First-principles data

compound, system, functional, remark, "reaction energy of filling the O vacancy (negative if favourable) (from ½Cl2, charge 0 when empty and +1 when filled, Fermi level at the conduction band minimum) [eV]", "reaction energy of filling the O vacancy (negative if favourable) (from ½Cl2, charge +2 when empty and +1 when filled, Fermi level at the conduction band minimum) [eV]"
"chlorine-on-oxygen substitutional defect in InGaZnO4 (amorphous, low density, 5.53 g/cm³)", "3-fold O site, pre-defect distances 1.81/1.90 Å to Ga and 2.14 Å to In", HSE06 (relaxed in HSE06), a learned potential made the glass; not checked against measurements; one site in one model, -1.64, -1.41